Q: What does r²SCAN+D3(BJ) give for AuCl3 [P21/c] (+3% biaxial strain in the (001) plane)?
A: The longest center-to-vertex distance in the Au coordination polyhedron is 2.356 Å and the ε<sub>⊥</sub> (normal to the (001) plane) is -3.140 %.

Q: What does PBEsol give for Au2In3Sb2 [Fmm2] (at 2 GPa)?
A: The longest center-to-vertex distance in the Au coordination polyhedron is 3.296 Å and the ΔV/V<sub>0</sub> is -2.848 %.